r²SCAN predicts that Ac₄O₅Te(011̄2) surface [#164] has an ionisation energy of 3.4 eV.
r²SCAN predicts that the (10-1) surface of BaThSiO5 [P21/c] has an ionisation energy of 6.2 eV.
r²SCAN+rVV10 predicts that the (001) surface of PdS2 [Pbca] has an ionisation energy of 5.2 eV.
r²SCAN+rVV10 gives Mg₃Se₂S(010) surface [#9] an ionisation energy of 6.4 eV.
r²SCAN gives the (001) surface of NbO(AsO4) [P4/n] an ionisation energy of 9.3 eV.
r²SCAN predicts that Ba₂Sc₂O₅(010) surface [#55] has an ionisation energy of 4.6 eV.
r²SCAN+rVV10 gives CoRuSbTe₃(001) surface [#4] (no spin) an ionisation energy of 5.0 eV.
r²SCAN predicts that lanthanum tungsten nitride(112̄0) surface [#161] has an ionisation energy of 5.4 eV.
r²SCAN predicts that the (001) surface of BiIn2O3F3 [P-1] has an ionisation energy of 4.9 eV.
r²SCAN+rVV10 gives K₂HfO₃(001) surface [#71] an ionisation energy of 0.9 eV.
r²SCAN predicts that the (221) surface of NaSr3Fe8As8 [C2/m] has an ionisation energy of 3.8 eV.
r²SCAN gives K₄Li₃Tl₂Ga₃F₁₈(112̄0) surface [#164] an ionisation energy of 7.2 eV.
r²SCAN+U+rVV10 gives brannerite-type magnesium metavanadate(001) surface an ionisation energy of 7.3 eV.
r²SCAN predicts that Si₃P₄(001) surface [#121] has an ionisation energy of 5.5 eV.
r²SCAN predicts that LiAuGa₂O₄(011̄2) surface [#164] has an ionisation energy of 4.5 eV.
r²SCAN+rVV10 predicts that the (0001) surface of BiRu2O6 [P-31m] has an ionisation energy of 4.3 eV.
r²SCAN predicts that the (11-24) surface of NiAs-type MgSe [P63/mmc] has an ionisation energy of 5.5 eV.
r²SCAN gives Sr₄CeO₆(112̄0) surface [#167] an ionisation energy of 4.0 eV.
r²SCAN predicts that CaBiZnVO₆(201̄) surface [#11] has an ionisation energy of 6.1 eV.
r²SCAN+rVV10 predicts that the (100) surface of BaAg2GeS4 [I222] has an ionisation energy of 5.4 eV.
r²SCAN+U gives copper aluminate(110) surface [#141] an ionisation energy of 6.3 eV.
r²SCAN predicts that α-cesium molybdate(001) surface [#62] has an ionisation energy of 5.7 eV.
r²SCAN+rVV10 gives Pb₂AcBr₂F₅(0001) surface [#194] an ionisation energy of 7.2 eV.
r²SCAN predicts that YAgF₄(001) surface [#62] has an ionisation energy of 6.1 eV.
r²SCAN+rVV10 gives the (011) surface of TlGaI4 [P21/c] an ionisation energy of 6.6 eV.
r²SCAN predicts that Li₂ZnSnSe₂S₂(100) surface [#4] has an ionisation energy of 6.2 eV.
r²SCAN gives PrIrSi(001) surface [#129] (remark: 4f levels left out) an ionisation energy of 2.6 eV.
r²SCAN gives Cs₃NaCu₂Te₂S(010) surface [#63] an ionisation energy of 3.5 eV.
r²SCAN predicts that the (101) face of Ag₆GeO₄(SO₄) [#141] has an ionisation energy of 6.0 eV.
r²SCAN predicts that the (11-1) surface of Mo3(OH)I5 [C2/c] has an ionisation energy of 5.6 eV.
r²SCAN+rVV10 gives MgSnO₂(OH)₂(100) surface [#12] an ionisation energy of 6.1 eV.
r²SCAN gives LiBaP(001) surface [#129] an ionisation energy of 1.9 eV.